Calculated properties

Sc$_2$OsPt (Fm$\bar{3}$m); r2SCAN; average net Bader charge per Sc atom 1.61 e; average net Bader charge per Os atom -1.55 e; average net Bader charge per Pt atom -1.67 e
rubidium difluorophosphate (RbPO$_2$F$_2$) (Pnma); r2SCAN; effective mass of holes in the b direction 7.9 m_e; effective mass of holes in the c direction 15 m_e